Calculated properties

With PBE, we obtain for Nb2W2Mo (space group C2/m) a lattice constant a of 13.29 Å, a lattice constant b of 4.541 Å, a lattice constant c of 2.792 Å, a density of 12.94 g/cm³, a mean distance to the nearest neighbour of 2.768 Å and a β of the conventional cell of 98.18 °.

With PBEsol, we obtain for monoclinic GeSiO4 (space group No. 4) a lattice constant a of 4.991 Å, a lattice constant b of 5.028 Å and a lattice constant c of 7.028 Å.

With r²SCAN, we obtain for Ta(W) in hP12-WB2 (x_Ta = 6.25%) a lattice constant a of 3.015 Å, a lattice constant c of 14.01 Å, a mean distance from the doped site to its 10 nearest neighbours of 2.360 Å and a change in volume per atom of 0.368 %.

Calculations on the (11-20) facet of rhombohedral InAlAsSb (space group No. 160) (film thickness 4.3 Å) with PBEsol yield an ionization energy of 5.22 eV.

Calculations on the (110) facet of tetragonal MoGeSi (space group No. 107) (film thickness 6.8 Å) with WC yield a work function of 4.27 eV.

Calculations on cubic CaMn2Se4 (space group No. 227) with MACE-MPA-0 (machine-learned potential) (remark: not the ground state) yield a volume of 25.2 Å³/atom.

Calculations on the (001) surface of BaCO3 (space group Pnma) (17.8 Å film) with PBE+D3 (remark: doubtful: it includes the strain energy of another functional's geometry) yield a surface energy of 0.67 J/m2.

With PBEsol, we obtain for the (11-20) facet of trigonal In3PAsSb (space group No. 156) (film thickness 8.7 Å) a surface energy of 0.47 J/m2.